Calculated properties

We ran DFT-LDA on CoCuRbTe2 in I-4m2 (on the lattice of RbCuMnTe2) and found that its magnetic moment per atom is 0.48 μB per atom. We ran r2SCAN0 on Cl7FeTe in P1 (at 8 GPa) and found that its magnetic moment per atom is 0.56 μB per atom. We ran r²SCAN on Ca2GaIrO6 in C2/m (+1.5% biaxial strain in the (010) plane) and found that its magnetic moment per atom is 0.20 μB per atom. When FeMgMnV in F-43m is calculated with r²SCAN (remark: doubtful), the magnetic moment per atom is 0.98 μB per atom. We ran HSE on AuMnSe4 in P2/m (spins up-up-down) and found that its magnetic moment per atom is 0.19 μB per atom. When CuGeO3 in R3c is calculated with TM, the magnetic moment per atom is 0.20 μB per atom. We ran DFT-LDA on Ti2VSSe5 in P3m1 (+1.5% shear strain between [11-20] and [1-100]) and found that its magnetic moment per atom is 0.11 μB per atom. When MnNi7 in P-6m2 is calculated with r²SCAN, the magnetic moment per atom is 1.10 μB per atom. We ran r²SCAN on SbU in P63/mmc (started as wurtzite) and found that its magnetic moment per atom is 1.50 μB per atom. We ran BEEF-vdW on Fe4Co3PdB4 in Amm2 (+3.6% shear strain between [100] and [010]) and found that its magnetic moment per atom is 0.87 μB per atom. We ran GGA-PBEsol on Co3Ni in I4/mmm and found that its magnetic moment per atom is 1.38 μB per atom. When NiPd2Fe in P4/mmm is calculated with GGA-PBEsol, the magnetic moment per atom is 1.13 μB per atom. When AlC2Cr2Ti in P63/mmc (+2% uniaxial strain along [0001]) is calculated with HISS, the magnetic moment per atom is 0.79 μB per atom. We ran OFR2 on Ti3Cu4 in I4/mmm (+1.2% biaxial strain in the (001) plane) and found that its magnetic moment per atom is 0.06 μB per atom. When AsFePdPt4 in P4/mmm is calculated with GGA-PBEsol, the magnetic moment per atom is 0.00 μB per atom. We ran GGA-PBEsol on MnFe6 in C2/m (remark: not the ground state; doubtful) and found that its magnetic moment per atom is 0.13 μB per atom. We ran r²SCAN on zinc-blende SV and found that its magnetic moment per atom is 1.20 μB per atom. When Hf2S2Se4V in P-3m1 (+0.8% uniaxial strain along [0001]) is calculated with GGA-PBEsol, the magnetic moment per atom is 0.12 μB per atom. When MnSe3V in P21/m (+1.5% biaxial strain in the (001) plane) is calculated with r2SCAN+rVV10, the magnetic moment per atom is 0.00 μB per atom. When As3H4MnNS6 in R3 (+2.25% biaxial strain in the (0001) plane, other dimensions held) is calculated with HSE, the magnetic moment per atom is 0.33 μB per atom. We ran HSE on HfMoVTe6 in P3m1 and found that its magnetic moment per atom is 0.18 μB per atom. When CrO6Sr2Ta in P4/mbm is calculated with PBEsol+U (remark: not the ground state), the magnetic moment per atom is 0.30 μB per atom. When MgMnSe2 in P4/mmm is calculated with r²SCAN (remark: not the ground state), the magnetic moment per atom is 1.25 μB per atom. When InMnRh2 in P4/mmm (+2% biaxial strain in the (001) plane) is calculated with optB86b-vdW, the magnetic moment per atom is 1.08 μB per atom. When MoO2 in Pa-3 is calculated with LAK, the magnetic moment per atom is 0.67 μB per atom. When Al4Mn2Sc in I4/mmm is calculated with GGA-PBEsol, the magnetic moment per atom is 0.46 μB per atom. When FePd2Ti in I4/mmm is calculated with r2SCAN-L, the magnetic moment per atom is 0.59 μB per atom. We ran HSE on BaFe2O14P4 in C2/c (remark: not the ground state) and found that its magnetic moment per atom is 0.48 μB per atom. When RuTi3 in Fm-3m is calculated with r²SCAN, the magnetic moment per atom is 0.72 μB per atom. We ran GGA-PBEsol on CoAg7 in I4/mmm and found that its magnetic moment per atom is 0.00 μB per atom. We ran r2SCAN+D3(BJ) on CrI2 in Cmc21 and found that its magnetic moment per atom is 1.33 μB per atom. When CoNbSe2 in P-4m2 (+3.6% biaxial strain in the (001) plane) is calculated with HSE, the magnetic moment per atom is 0.13 μB per atom.